{"formula": "uncovered (0001) face of titanium", "case": "surface Ti atom (bonded to 9 Ti, and to C of the adsorbate; level with the adsorbate-free surface's top heavy atom) beside reacted SiMe3(NMe2) (split into C5H14NSi (on Ti) and H (on Ti)), adsorption density 0.84 nm⁻²", "xc": "PBEsol ΔSCF on r2SCAN+rVV10 geometries", "remark": "its lab check passed, but had no case like this; other products may be lower", "Ti 2p3/2 BE (vs. EF, one-point calibration to experiment) [eV]": 453.69, "Ti 2p3/2 core-level shift with respect to the substrate line [eV]": -0.04}